Calculated properties

According to PBEsol+SOC, L21 Co₂GeMn has a density of states within about 0.4 eV of the Fermi level of 0.409 states/eV per atom, a largest spin moment on one atom of 2.993 μB and a largest orbital moment on one atom, in size of 0.028 μB. Experimentally, it has an ordered moment of 3.61 μB (for Mn, spin moment, neutron scattering). At the GGA-PBEsol level, ordered CoVSe₁.₅S₁.₅ [Pm] (1 + 1 superlattice) shows a density of states within about 0.4 eV of the Fermi level of 0.572 states/eV per atom. At the MS2 level, Al₂Cu₂Rh [P4/n] (2 + 2 superlattice) shows a density of states within about 0.4 eV of the Fermi level of 0.375 states/eV per atom. At the TASK level, LaSiZn [I4₁md] shows a density of states within about 0.4 eV of the Fermi level of 0.510 states/eV per atom. At the PBEsol+SOC level, L10 RhV shows a density of states within about 0.4 eV of the Fermi level of 1.090 states/eV per atom. According to GGA-PBEsol, Cu3Sn [I4/mmm] has a density of states within about 0.4 eV of the Fermi level of 0.255 states/eV per atom. At the optB86b-vdW level, CrMnTi [I4mm] shows a density of states within about 0.4 eV of the Fermi level of 0.667 states/eV per atom. At the r²SCAN+D3(BJ) level, CaLaCu2Si2Ge2 [Amm2] (1 + 1 superlattice) shows a density of states within about 0.4 eV of the Fermi level of 0.302 states/eV per atom. According to rVV10, MoNbS₄ [R3m] (1 + 1 superlattice) has a density of states within about 0.4 eV of the Fermi level of 0.393 states/eV per atom. According to r²SCAN, ordered V₂Al₀.₅In₀.₅C [P6̄m2] (1 + 1 superlattice) has a density of states within about 0.4 eV of the Fermi level of 0.606 states/eV per atom. According to r²SCAN, Cu₃Ir₂Ru₃ [P6̄m2] (1 + 1 superlattice) has a density of states within about 0.4 eV of the Fermi level of 1.173 states/eV per atom. At the SOGGA level, AlGa [Amm2] (1 + 1 superlattice) shows a density of states within about 0.4 eV of the Fermi level of 0.390 states/eV per atom. According to r²SCAN, BMoW [P4/mbm] (1 + 1 superlattice) has a density of states within about 0.4 eV of the Fermi level of 0.548 states/eV per atom. According to r²SCAN, CoMnNiPd [R3̄m] (4 + 4 superlattice) has a density of states within about 0.4 eV of the Fermi level of 0.830 states/eV per atom, a spin polarisation near the Fermi level of -60.05 % and a largest spin moment on one atom of 3.730 μB. According to MGGAC, HfFeZn2Ag2 [P-4m2] (2 + 2 superlattice) has a density of states within about 0.4 eV of the Fermi level of 0.533 states/eV per atom, a spin polarisation near the Fermi level of -53.13 % and a largest spin moment on one atom of 2.847 μB. According to HSE, ordered Hf₀.₅Zr₀.₅Ni₂Si₂ [Cmmm] (1 + 1 superlattice) has a density of states within about 0.4 eV of the Fermi level of 0.362 states/eV per atom.